Simulation summary

Formula & Space group & Case & Functional & Result \\
\hline
Ni$_2$PtCo & P4/mmm & - & DFT (PBEsol) & longitudinal speed of sound in a polycrystal 5.452 km/s; transverse speed of sound in a polycrystal 2.945 km/s; elastic Debye temperature 430.9 K \\
LaPtI & P$\bar{3}$m1 & (0001)-plane biaxial strain: +2.25%, cell clamped out of plane & MACE-MPA-0+D3(BJ) (machine-learned potential) & energy relative to the unstrained cell 7.726 meV/atom; mean in-plane stress, positive in tension 1.653 GPa \\